DFT results

[AM05] TaCo6Al [No. 187], neutral H interstitial, 24-atom host supercell, chemical potentials taken from the elemental phases (remark: doubtful: it includes the strain energy of another functional's geometry): E_form = -0.42 eV
[r2SCAN meta-GGA] SrCuGaSi2 [I-4m2], neutral C interstitial, 25-atom cell, from the pure elements: E_form = 2.04 eV
[DFT (PBEsol)] TiIrGe [No. 187], neutral C interstitial, 36-atom host supercell, chemical potentials taken from the elemental phases: E_form = 1.76 eV
[r²SCAN+SOC] Mg2Cd2SeTe3 [No. 160], neutral Te vacancy defect (site 3 of 3), 32-atom host supercell, chemical potentials taken from the elemental phases (remark: doubtful: it includes the strain energy of another functional's geometry): E_form = 3.00 eV
[DFT (PBEsol)] BaNi4Au8 [No. 139], neutral Ni antisite on the Au site (14-fold site), 26-atom host supercell, chemical potentials taken from the elemental phases (remark: doubtful: it relaxed to a cell whose proportions differ from the given one's by over 8%): E_form = 0.71 eV
[HSE06 hybrid DFT] Ti3AsN [No. 63], neutral N antisite on the As site, 30-atom host supercell, chemical potentials taken from the elemental phases (remark: doubtful: it includes the strain energy of another functional's geometry): E_form = 1.62 eV
[r2SCAN meta-GGA] monazite-type LaAsO4 [P21/c], neutral O vacancy (site 4 of 4), 24-atom cell, from the pure elements: E_form = 2.57 eV
[r2SCAN meta-GGA] Ba2RhIr3Sn4 [No. 115], neutral Sn vacancy defect (site 3 of 3), 30-atom host supercell, chemical potentials taken from the elemental phases: E_form = 3.12 eV
[r²SCAN+D3(BJ)] Sc2GaAlN4 [No. 6], neutral Sc antisite on the Al site, 32-atom host supercell, chemical potentials taken from the elemental phases: E_form = -0.43 eV
[r2SCAN meta-GGA] GeSi11C2 [Cm], neutral Si vacancy (site 11 of 11), 28-atom cell, from the pure elements: E_form = 2.44 eV
[r2SCAN meta-GGA] SrPdAuGa2 [Cmme], neutral Pd vacancy, 30-atom cell, from the pure elements: E_form = 1.48 eV
[PET-MAD-S 1.6 (machine-learned potential)] InAlPSb [No. 26], neutral Sb antisite on the In site, 32-atom host supercell, chemical potentials taken from the elemental phases: E_form = 1.82 eV
[r2SCAN meta-GGA] VRuCoSi3 [No. 160], neutral Ru vacancy defect, 24-atom host supercell, chemical potentials taken from the elemental phases: E_form = 1.34 eV
[HSE06 hybrid DFT] In9Ga2Sn [Pmmm], neutral In vacancy (site 6 of 6), 24-atom cell, from the pure elements (remark: doubtful: it includes the strain energy of another functional's geometry): E_form = 0.22 eV
[PET-OMat-S (machine-learned potential)] Sr2MgAg4Ga3 [No. 115], neutral Mg antisite on the Ag site (site 1 of 3), 30-atom host supercell, chemical potentials taken from the elemental phases: E_form = 0.01 eV
[rVV10] In2GaSe2S [No. 156], neutral Ga vacancy defect (site 1 of 2), 36-atom host supercell, chemical potentials taken from the elemental phases: E_form = 2.14 eV
[r2SCAN meta-GGA] In3GaP4 [No. 121], neutral Cu interstitial, 32-atom host supercell, chemical potentials taken from the elemental phases: E_form = 1.99 eV
[r²SCAN-L] Cs2Ca2PAs [No. 99], neutral Cs vacancy defect (next to 4 As, 4 Ca, 4 Cs and 2 P), 48-atom host supercell, chemical potentials taken from the elemental phases (remark: doubtful: it includes the strain energy of another functional's geometry): E_form = 1.90 eV
[r2SCAN meta-GGA] Li2BaSrSb2 [No. 164], neutral Sr antisite on the Ba site, 24-atom host supercell, chemical potentials taken from the elemental phases: E_form = 0.16 eV
[PET-OMat-S (machine-learned potential)] LaFe2Si [R3m], neutral Si vacancy, 32-atom cell, from the pure elements: E_form = 2.89 eV
[HSE06+D3(BJ)] GaAlSeS [No. 156], neutral S antisite on the Se site, 36-atom host supercell, chemical potentials taken from the elemental phases (remark: doubtful: it includes the strain energy of another functional's geometry): E_form = -0.36 eV
[HSE06 hybrid DFT] Nb4VC2N3 [No. 156], neutral Nb vacancy defect (site 4 of 4), 40-atom host supercell, chemical potentials taken from the elemental phases (remark: doubtful: it includes the strain energy of another functional's geometry): E_form = 4.16 eV
[DFT (PBEsol)] La12Y3In [P4/mmm], neutral La vacancy (site 1 of 5), 32-atom cell, from the pure elements: E_form = 1.63 eV
[PET-MAD-S 1.6 (machine-learned potential)] TiHf5NbC7 [No. 8], neutral Hf vacancy defect (site 5 of 5), 42-atom host supercell, chemical potentials taken from the elemental phases: E_form = 9.33 eV